Y5Ga4 (space group C2/m) by r2SCAN -> log moment slope with log volume 1.09, hydrostatic bulk modulus 62.4 GPa
Ce2Te7O17Br2 (space group P2/c, no. 13) by HSE06 -> calculated band gap 2.41 eV
TiW(PO4)3 (space group R3c, no. 161) by r2SCAN+U -> field gradient Vzz (Ti) 0.71 ×10²¹ V/m², field gradient's asymmetry (Ti) 0.00, quadrupole coupling size (Ti) 4.26 MHz, highest NQR line (Ti) 0.914 MHz, field gradient Vzz (W) -31.5 ×10²¹ V/m², field gradient's asymmetry (W) 0.00
TiAl14 (space group P42/mnm) by r2SCAN -> electrons per atom (filled shells, Ti 3d) 3.2, band centre from the Fermi level (filled shells, Ti 3d) -1.59 eV, electrons per atom (filled shells, Al 3p) 2.1, band centre from the Fermi level (filled shells, Al 3p) -4.29 eV
Y2CoSn4 (space group Amm2, no. 38) by r2SCAN -> formation energy -0.50 eV per atom
CuSeO4·H2O (space group P-1, no. 2) by r2SCAN -> elastic constant (C11) 96.0 GPa, elastic constant (C12) 32.3 GPa, elastic constant (C13) 20.8 GPa, elastic constant (C22) 97.6 GPa, elastic constant (C23) 33.4 GPa, elastic constant (C33) 63.6 GPa
MgAl2Si2 (space group P-3m1, no. 164) by r2SCAN -> states at the Fermi level per eV per atom of its element (Al 3p) 0.052, states at the Fermi level per eV per atom of its element (Si 3p) 0.16
C3N (space group Cmmm, no. 65) by r2SCAN+rVV10 -> colour CIELAB (L*) 46, colour CIELAB (a*) 1, colour CIELAB (b*) 1, colour CIELAB (C*) 1
BaSn2Bi2 (space group R-3m, no. 166) by r2SCAN+rVV10 -> interband ε2 (0.5 eV) 12, interband ε2 (0.75 eV) 22, interband ε2 (1 eV) 21, interband ε2 (1.25 eV) 23, interband ε2 (1.5 eV) 24, interband ε2 (2 eV) 32
C16H16CoN2O4 (space group P-1, no. 2) by r2SCAN+rVV10 -> shear modulus 9.9 GPa, Young's modulus 26.0 GPa, Poisson ratio 0.31, density 1.72 g/cm³, hydrostatic bulk modulus 17.7 GPa, universal anisotropy index 11
ZrTi2O (space group Cmmm) by r2SCAN -> electrons per atom (filled shells, Zr 4d) 3.0, band centre from the Fermi level (filled shells, Zr 4d) -1.72 eV, electrons per atom (filled shells, Ti 3d) 2.8, band centre from the Fermi level (filled shells, Ti 3d) -1.56 eV, electrons per atom (filled shells, O 2p) 4.9, band centre from the Fermi level (filled shells, O 2p) -7.29 eV
La8CoRh3 (space group R-3m) by r2SCAN -> states at the Fermi level 0.88 per eV per atom
RhPd6Pt (space group P4/mmm, no. 123) by r2SCAN+SOC -> magnetic anisotropy constant 1.99 MJ/m³, magnetic anisotropy energy 1.5 meV per magnetic atom, magnetic anisotropy field 13 T, magnetic hardness parameter 4.13, bound on the energy product 29 kJ/m³, spin magnetisation 0.38 T
Ag2AlF5 (space group Cmcm) by r2SCAN -> formation energy -2.50 eV per atom
YSc5In3 (space group P63/mcm) by r2SCAN -> site moments (Y) 0.27 μB, site moments (In) -0.05 μB
Gd3GaO (space group Pm-3m) by r2SCAN -> colour CIELAB (L*) 80, colour CIELAB (a*) 1, colour CIELAB (b*) 6, colour CIELAB (C*) 7